Formula, Space group, System, Method, Al-site substitutional solution enthalpy of Fe [eV], Heat of solution of iron on the aluminum sublattice at the solubility limit [eV], Fe_Al defect relaxation volume ΔV_rel [Å^3]
Zr4AlC3 (zirconium aluminum carbide), "P63/mmc, No. 194", dilute Fe solute, DFT-LDA, 2.03, 2.28, -5.3